DFT results

According to r2SCAN-D4//PBE0-D3(BJ), the gas-phase reaction Rh(thd)(C2H4)2 + NH3 → Rh(NH2)(C2H4)2 + Hthd (thd: 2,2,6,6-tetramethyl-3,5-heptanedionato) (remark: not checked against measurements) has a reaction enthalpy at 298 K of 164.2 kJ/mol.
At the r2SCAN-D4//PBE0-D3(BJ) level, the gas-phase reaction Sc(OMe)3 + H2O → Sc(OH)(OMe)2 + MeOH (remark: not checked against measurements) shows a reaction enthalpy at 298 K of 9.2 kJ/mol.
According to ωB97M-V//PBE0-D3(BJ), the gas-phase reaction CH3N(CH3)CH2CHCH2 → HN(CH3)2 + CH2CCH2 (remark: not checked against measurements) has a reaction enthalpy at 298 K of 114.5 kJ/mol.
At the PBE0-D3(BJ)//ωB97X-D3(BJ) level, the silylation channel of the gas-phase InF3 + SiH4 reaction leading to In(SiH3)F2 + HF (remark: not checked against measurements) shows a reaction enthalpy at 298 K of -33.4 kJ/mol.
According to CCSD(T)//PBE0-D3(BJ), the gas-phase reaction WOI3 → WOI2 + I (remark: not checked against measurements) has a reaction enthalpy at 298 K of 240.9 kJ/mol.
According to r2SCAN-D4//ωB97X-D3(BJ), the vapor-phase conversion of TaCl5 and Al(CH3)3 into Ta(CH3)Cl4 and Al(CH3)2Cl by exchange of ligands (remark: not checked against measurements) has a reaction enthalpy at 298 K of -40.3 kJ/mol.
At the r2SCAN-D4//ωB97X-D3(BJ) (ωB97X-V for some structures) level, the gas-phase reaction RuO4 + SiH3NHSiH3 → RuO3(N(SiH3)2)(OH) (second reactant: a molecular model of an imide bridge; surface modeled: silicon nitride) (remark: not checked against measurements; a species has a lower, rearranged form) shows a reaction enthalpy at 298 K of 89.7 kJ/mol.
According to r2SCAN-D4//PBE0-D3(BJ), the gas-phase reaction Ta(O)Et3 → Ta(O)HEt2 + C2H4 (remark: not checked against measurements) has a reaction enthalpy at 298 K of 132.3 kJ/mol.
At the PW6B95-D3(BJ)//ωB97X-D3(BJ) level, the gas-phase reaction WOCl4 + HCOOH → WO(HCOO)Cl3 + HCl (remark: the same calculation in ωB97M-V missed its lab check on transition metals' reaction enthalpies) shows a reaction enthalpy at 298 K of -2.3 kJ/mol.
At the ωB97M-V//PBE0-D3(BJ) in PySCF level, the gas-phase reaction Al(dmap)Cl2 → Al(dmap)Cl + Cl (dmap: 1-dimethylamino-2-propoxide) (remark: not checked against measurements) shows a reaction enthalpy at 298 K of 539.3 kJ/mol.
According to ωB97M(2)//PBE0-D3(BJ), the gas-phase reaction BH2Br → BH + HBr (remark: not checked against measurements) has a reaction enthalpy at 298 K of 435.2 kJ/mol.
At the ωB97M-V//PBE0-D3(BJ) level, the gas-phase reaction Ti(CH3)Cl3 → TiCl3 + CH3 shows a reaction enthalpy at 298 K of 207.8 kJ/mol.
According to rev-vdW-DF2//PBE0-D3(BJ), the gas-phase reaction MoOCl → MoCl + O (remark: not checked against measurements) has a reaction enthalpy at 298 K of 681.0 kJ/mol.
According to ωB97M-V//PBE0-D3(BJ), the gas-phase reaction CoI2 + H2 → CoHI + HI (remark: not checked against measurements; spin-orbit coupling is treated only roughly) has a reaction enthalpy at 298 K of 162.4 kJ/mol, a Gibbs energy of reaction at 298 K and 1 bar of 150 kJ/mol, a Gibbs energy of reaction at 500 K and 1 bar of 140 kJ/mol and a Gibbs energy of reaction at 700 K and 1 bar of 130 kJ/mol.
At the PBE0-D3(BJ) level, the gas-phase reaction AlHI2 → AlHI + I (remark: not checked against measurements) shows a reaction enthalpy at 298 K of 328.9 kJ/mol and a reaction entropy at 298 K and 1 bar of 133 J/(mol K).
At the PBE0-D3(BJ) level, the gas-phase reaction PtMe2(cod) + H2 → PtHMe(cod) + CH4 (cod: 1,5-cyclooctadiene) (remark: not checked against measurements) shows a reaction enthalpy at 298 K of -53.5 kJ/mol and a reaction entropy at 298 K and 1 bar of 29 J/(mol K).